[r2SCAN+rVV10 on r2SCAN geometries] fluorinated monoclinic HfO2(-111) with 18.3 × 10¹⁴ F atoms/cm², one impact of a neutral 50 eV Ar atom, incident along the normal, aimed at a point 0.1 Å from the middle of the widest gap between the top atoms, on a line that passes 1.73 Å from F 1.0 Å above the top and 1.85 Å from F 0.3 Å above the top, slab at 0 K (remark: not checked against measurements; a longer run might end differently; one trajectory, not a mean; too near zero to tell its sign): total-energy difference, final state (relaxed slab, departed species at rest) minus initial state (undisturbed slab, free projectile) = 0.08 eV
[RPBE on r2SCAN geometries] surface obtained by adding 13.5 F atoms per nm² to pristine Si(100) with tilted dimers in p(2×2) order, one impact of a neutral 25 eV Ar atom, incident along the normal, aimed at a point 0.1 Å from the highest Si atom, on a line that passes 1.30 Å from F 0.8 Å above the top and 1.50 Å from F 0.6 Å above the top, slab at 0 K (remark: not checked against measurements; one trajectory, not a mean): total-energy difference, final state (relaxed slab, departed species at rest) minus initial state (undisturbed slab, free projectile) = 1.14 eV